First-principles data

With r2SCAN meta-GGA, we obtain for neutral V_I (next to 3 K and 3 Rb) in RbK2I3 [P-3m1, trigonal] (supercell of 24 atoms) a total spin magnetic moment of the cell of 1 Bohr magnetons and a largest local magnetic moment (spin contribution) of 0.028 Bohr magnetons.

Calculations on the (11-20) SrAuAg surface [P-6m2, hexagonal] (4.7-Å-thick slab) with GGA-PBEsol yield a work function of 3.81 eV.

Calculations on Sn substituting for Si in Ti3C2Si [P63/mmc] (1 in 8) with r2SCAN meta-GGA yield an electronic DOS in a window of about ±0.4 eV centered on the Fermi energy of 0.299 states/eV per atom.

With OFR2, we obtain for the (100) Ta5Ru surface [C2/m, monoclinic] (19.4-Å-thick slab) a work function of 3.99 eV.

Calculations on the (100) ordered In0.8Ga0.2As0.8Sb0.2 surface [I-4m2, tetragonal] (4.3-Å-thick slab) with HSE06 hybrid DFT yield a computed lowest direct band-gap energy E_dir of 1.319 eV.

With DFT-LDA, we obtain for Fe3Ga [I4/mmm, tetragonal] a computed E_gap of 0.00 eV.

Calculations on neutral Mn_Co in inverse Heusler Mn2CoSb (supercell of 32 atoms) with GGA-PBEsol (remark: doubtful) yield an electronic DOS in a window of about ±0.4 eV centered on the Fermi energy of 0.772 states/eV per atom, a spin polarisation near the Fermi level of 71.64 %, a total spin magnetic moment of the cell of 30.02 Bohr magnetons and a largest local magnetic moment (spin contribution) of 2.990 Bohr magnetons.

With GAM, we obtain for the (100) LaPtAuAl2 surface [P4/nmm, tetragonal] (8.7-Å-thick slab) an electronic DOS in a window of about ±0.2 eV centered on the Fermi energy of 0.714 states/eV per atom.

With PET-OMat-S (machine-learned potential), we obtain for the (10-10) Ca3Ag3As2Sb surface [P-62m, hexagonal] (6.2-Å-thick slab) a surface formation energy of 0.83 J/m2.

Calculations on the (110) PdAu2Sn4 surface [C2/m, monoclinic] (3.9-Å-thick slab) with r²SCAN+D3(BJ)-ATM yield a work function of 4.44 eV.

Calculations on neutral V_S (site 1 of 8) in ordered Cd0.75Hg0.25S [P1, triclinic] (vs. pure elements, 32 atoms/cell) with r²SCAN+D3(BJ)+SOC (remark: doubtful: it includes the strain energy of another functional's geometry) yield a defect formation enthalpy ΔHf of 2.21 eV.

Calculations on Sb substituting for Ti in TiS2 [I41/amd] (1 in 8) with GGA-PBEsol yield a computed energy of the lowest unoccupied state relative to the highest occupied state of 0.000 eV.